| compound | system | functional | remark | In 3d ΔBE spread (1σ over the 24 selected sites that are In) [eV] | Zn 2p ΔBE spread (1σ over the 36 selected sites that are Zn) [eV] |
|---|---|---|---|---|---|
| amorphous InGaZnO4 | metal atom (of those within 4 Å) whose 1s level changes most at an O vacancy (charge +2) | HSE06 ΔSCF on r2SCAN geometries | not checked against measurements; a learned potential made the glass; some sites include a lasting rearrangement of the glass | 0.25 | 0.46 |